Zn₃Cd₅Se₄Te₄ [Cm, monoclinic] / TPSS / hole mass (harmonic mean over directions): 0.192 m_e
CdZn₄S₂Se₃ [Imm2, orthorhombic] / DFT-PBEsol / hole mass (harmonic mean over directions): 0.274 m_e / shear modulus (Hill average): 26.85 GPa / Young's modulus (Hill average): 71.03 GPa / Poisson's ratio (Hill average): 0.323 / longitudinal speed of sound in a polycrystal: 4.499 km/s
Ga2SeS [P2/m], +0.5% uniaxial strain along [010] / DFT-PBEsol / hole mass (harmonic mean over directions): 0.555 m_e / energy relative to the unstrained cell: 0.120 meV/atom / uniaxial stress, positive in tension: 0.389 GPa
Mg₃Cd₂HgSe₆ [P3m1, trigonal] / DFT (LDA) / hole mass (harmonic mean over directions): 0.305 m_e
CaLaCuS₃ [Cmcm, orthorhombic] / DFT-r2SCAN / hole mass (harmonic mean over directions): 0.981 m_e
Cu₂MnTiS₄ [Fmm2, orthorhombic], on the lattice of Cu2MnZrS4 / AM05 / hole mass (harmonic mean over directions): 0.944 m_e / largest spin moment on one atom: 4.132 μB
MgY₂HfO₆ [R3̄, rhombohedral] / DFT-r2SCAN / hole mass (harmonic mean over directions): 1.273 m_e / shear modulus (Hill average): 73.14 GPa / Young's modulus (Hill average): 182.3 GPa / elastic constant C11: 330.1 GPa / elastic constant C12: 131.2 GPa
Cd₂Si₂Sb₃P [C2, monoclinic] / DFT (LDA) / hole mass (harmonic mean over directions): 0.087 m_e
CsPbInBr₅Cl [P1, triclinic] / DFT-PBEsol (remark: doubtful) / hole mass (harmonic mean over directions): 2.040 m_e
LiLa₂AuO₂Se₂ [P4̄m2, tetragonal] / TM / hole mass (harmonic mean over directions): 0.513 m_e
SiCl₂F₃I [Cmce, orthorhombic], at 1 GPa / DFT (LDA) / hole mass (harmonic mean over directions): 1.201 m_e
C₈H₁₆N₂O₈S₂ [P1̄, triclinic], -1.5% uniaxial strain along [001], other dimensions held / rVV10 (remark: doubtful) / hole mass (harmonic mean over directions): 8.305 m_e
Ge₆SnSi₃C₆ [Pm, monoclinic], +1% biaxial strain in the (001) plane / rSCAN / hole mass (harmonic mean over directions): 0.403 m_e
Na₂CdPbO₄ [P2/m, monoclinic] / DFT-PBEsol (remark: doubtful) / hole mass (harmonic mean over directions): 1.660 m_e
Al₆Se₅S [P3m1, trigonal], at 2 GPa / rev-vdW-DF2 / hole mass (harmonic mean over directions): 0.369 m_e
MgZn₇O₈ [Cm, monoclinic], -1.6% biaxial strain in the (100) plane / DFT-r2SCAN / hole mass (harmonic mean over directions): 0.711 m_e / energy relative to the unstrained cell: 3.397 meV/atom / mean in-plane stress, positive in tension: -2.827 GPa
W₃MoS₈ [Imm2, orthorhombic], -2% biaxial strain in the (010) plane / DFT (LDA) / hole mass (harmonic mean over directions): 0.787 m_e
ErSBr [Pmmn] / rVV10 (remark: doubtful: the gap is so narrow that the bands may be inverted) / hole mass (harmonic mean over directions): 0.461 m_e
HfGeSi₂O₈ [P3, trigonal], +1.6% biaxial strain in the (0001) plane, other dimensions held / DFT-r2SCAN (remark: doubtful) / hole mass (harmonic mean over directions): 2.375 m_e
Ca2ZrSnS6 [P21/c], +1.6% biaxial strain in the (001) plane, other dimensions held / DFT-r2SCAN / hole mass (harmonic mean over directions): 0.614 m_e / energy relative to the unstrained cell: 5.811 meV/atom / mean in-plane stress, positive in tension: 2.640 GPa
C₁₀Br₈N₂ [P2₁/c, monoclinic], at 1 GPa / r2SCAN+D3(BJ) (remark: doubtful) / hole mass (harmonic mean over directions): 2.983 m_e
InScO₃ [R3m, rhombohedral] / LAK (remark: doubtful) / hole mass (harmonic mean over directions): 0.806 m_e
LaSO [Cmce, orthorhombic] / DFT-PBEsol (remark: doubtful) / hole mass (harmonic mean over directions): 0.909 m_e
KAgO2 [Pmmm] / TPSS / hole mass (harmonic mean over directions): 1.728 m_e